First-principles data

Task: estimate the DFT (r2SCAN) result for Co2Nb3Rh [Cm, monoclinic] (at p = 3 GPa).
Answer: density of states within about 0.4 eV of the Fermi level 0.998 states/eV per atom

Q: What does WC give for MnAl12 [Im-3] (+1.5% biaxial strain in the (001) plane)?
A: The density of states within about 0.4 eV of the Fermi level is 0.310 states/eV per atom.

Task: estimate the DFT (r2SCAN) result for C6H14AgN4O12 [P-1, triclinic] (+1% biaxial strain parallel to (001)) (remark: doubtful: the average over energy may be far from the value at the Fermi level itself, and can even change the other way).
Answer: density of states within about 0.4 eV of the Fermi level 0.085 states/eV per atom

Q: What does DFT-PBEsol give for Se7Sr3V2 [I4/mmm, tetragonal] (at p = 4.5 GPa)?
A: The density of states within about 0.4 eV of the Fermi level is 0.595 states/eV per atom, the spin polarisation near the Fermi level is 65.66 % and the largest spin moment on one atom is 1.124 μB.

Q: What does r2SCAN+rVV10 give for W2Ti3Hf2N7 [R3m]?
A: The density of states within about 0.4 eV of the Fermi level is 0.423 states/eV per atom.

Q: What does hybrid DFT (HSE06) give for Mg2Rh4Si3SnY2 [P1, triclinic]?
A: The density of states within about 0.4 eV of the Fermi level is 0.347 states/eV per atom.

Q: What does DFT (LDA) give for AuIn4Ni7 [P-6m2, hexagonal]?
A: The density of states within about 0.4 eV of the Fermi level is 0.750 states/eV per atom.

Task: estimate the DFT-PBEsol result for Co3Ni6PdSn2 [P-3m1, trigonal] (fixed PdNi6Au3Sn2 cell).
Answer: density of states within about 0.4 eV of the Fermi level 1.480 states/eV per atom, spin polarisation near the Fermi level -61.56 % and largest spin moment on one atom 1.907 μB